## gaseous W(CO)(N2), name: carbonyl(dinitrogen)tungsten
B2GP-PLYP-D3(BJ)//ωB97X-D3(BJ) results
remark: not checked against measurements
vertical electron detachment energy of the anion: 1.59 eV

## CoCp(CO)2 adsorbed on amorphous Al2O3 with 7.2 F per nm², coverage 0.90 per nm², intact
ωB97M-V//r²SCAN+rVV10 results
remark: not checked against measurements; one small patch, and a learned potential made the glass; the surface is metastable, as it has a lower form; a bond of the surface opens
adsorption energy (negative if bound): -1.19 eV